ZnSn3Te4 (space group Pm-3m) / GGA-PBEsol (remark: doubtful: the cell and its end members may not have kept one structure) / ΔH_mix relative to SnTe (Fm-3m) and ZnTe (Fm-3m): 38.14 meV/atom